| compound | space group | theory | result |
|---|---|---|---|
| V2Ni3Ru3 | Pmmm | DFT-r2SCAN | EFG Vzz (V) 0.83 ×10²¹ V/m²; quadrupole asymmetry parameter for vanadium 0.84; V quadrupolar coupling magnitude 1.04 MHz; highest ν_NQR(V) 0.207 MHz |
| InIrO4 | P21/c | DFT-r2SCAN | EFG Vzz (In) 20.0 ×10²¹ V/m²; quadrupole asymmetry parameter for indium 0.30; In quadrupolar coupling magnitude 373 MHz; highest ν_NQR(In) 61.7 MHz |
| WICl3 | C2/m | r2SCAN+U+rVV10 | EFG Vzz (W) 31.9 ×10²¹ V/m²; quadrupole asymmetry parameter for tungsten 0.64; EFG Vzz (I) -54.6 ×10²¹ V/m²; quadrupole asymmetry parameter for iodine 0.30; I quadrupolar coupling magnitude 908 MHz; highest ν_NQR(I) 268 MHz |
| Hf3CN2 | P-3m1 | DFT-r2SCAN | EFG Vzz (C) 0.39 ×10²¹ V/m²; quadrupole asymmetry parameter for carbon 0.00; EFG Vzz (N) -0.31 ×10²¹ V/m²; quadrupole asymmetry parameter for nitrogen 0.00; N quadrupolar coupling magnitude 0.154 MHz; highest ν_NQR(N) 0.115 MHz |
| AsIF3 | Pc | r2SCAN+rVV10 | EFG Vzz (As) -27.2 ×10²¹ V/m²; quadrupole asymmetry parameter for arsenic 0.05; As quadrupolar coupling magnitude 205 MHz; highest ν_NQR(As) 102 MHz; EFG Vzz (I) 94.2 ×10²¹ V/m²; quadrupole asymmetry parameter for iodine 0.33 |
| Pt2InSb | P-6m2 | DFT-r2SCAN | EFG Vzz (In) 9.15 ×10²¹ V/m²; quadrupole asymmetry parameter for indium 0.00; In quadrupolar coupling magnitude 171 MHz; highest ν_NQR(In) 28.5 MHz; EFG Vzz (Sb) 1.77 ×10²¹ V/m²; quadrupole asymmetry parameter for antimony 0.00 |
| Ni4BiSb12 | Im-3 | DFT-r2SCAN | EFG Vzz (Ni) -1.98 ×10²¹ V/m²; quadrupole asymmetry parameter for nickel 0.00; Ni quadrupolar coupling magnitude 7.74 MHz; highest ν_NQR(Ni) 3.87 MHz; EFG Vzz (Bi) 0.00 ×10²¹ V/m²; EFG Vzz (Sb) 11.2 ×10²¹ V/m² |
| Y2ScAu3 | P4/mmm | DFT-r2SCAN | EFG Vzz (Y) -1.26 ×10²¹ V/m²; quadrupole asymmetry parameter for yttrium 0.00; EFG Vzz (Sc) 0.87 ×10²¹ V/m²; quadrupole asymmetry parameter for scandium 0.00; Sc quadrupolar coupling magnitude 4.65 MHz; highest ν_NQR(Sc) 0.997 MHz |